Calculated properties

compound  space group  theory  remark  ΔHf [eV per atom]
GeBi2Ga2Te7  No. 164  DFT (PBE)  doubtful: it includes the strain energy of another functional's geometry  -0.2
BiGeSbTe4  No. 119  PET-OMAD-S (machine-learned potential)  -  0.0
B5P2As2Sb  No. 44  DFT-LDA  -  -0.1
HfZrN2  Fdd2  DFT (PBEsol)  -  -1.9
ScInGa2O6  No. 146  WC  -  -2.3
Ir2Pt2GeSi3  Pm  PET-OMat-S (machine-learned potential)  -  -0.6
Pb2ZrTiO6  R3m  DFT (PBEsol)  -  -2.4
DyFeCo4  P-6m2  PET-OMat-S (machine-learned potential)  -  -0.1